## Al₂InPN₂ (space group P3m1)
PET-MAD-S 1.6 (machine-learned potential) results
enthalpy of formation: -0.7 eV per atom

## Sn₂LiKBr₆ (space group R3)
DD-RSH-CAM results
theoretical lowest direct band-gap energy E_dir: 4.073 eV